Computed values

W adatom on (103)-oriented C11b WSi2 with a mixed Si/W top layer, bulk-terminated surface by r2SCAN (remark: this method missed its lab check on pure metals' adatoms; its lowest form is W on Si's site plus Si adatom; this ideal face wouldn't be stable in equilibrium; may not be converged with the cell's size) → activation energy of diffusion, formation plus migration (along [010], stoichiometric crystal at 300 °C) 2.34 eV